compound, theory, remark, result
elementary step CH2NH* + * → CH2* + NH* on Ru(10-15), rev-vdW-DF2, this method missed its lab check, "activation barrier relative to the adsorbed reactant 1.23 eV; Ea,app (from the gas-phase reactant) -1.13 eV"
elementary step Mo(PF2)(PF3)2* + * → Mo(PF2)(PF3)* + PF3* on Mo(110), RPBE//rev-vdW-DF2, further bonds break past the saddle, activation barrier relative to the adsorbed reactant 0.54 eV